Simulation summary

compound	case	method	remark	IR intensity per cell with the field normal to the surface [km/mol]
amorphous SiO2 with 4.1 OH per nm²	band of the bend of OH bonded to Hf and Si (one mode per cell) at the reacting site before the step O-H* + O-Hf(OH)3* → (O)2Hf(OH)2* + H2O (earlier: HfCl4 binds at O-H and loses Cl as HCl, then H2O replaces the grafted group's Cl with OH, releasing HCl (three times)), 1.5 nm² cell	rev-vdW-DF2	not checked against measurements; one small patch, and a learned potential made the glass	72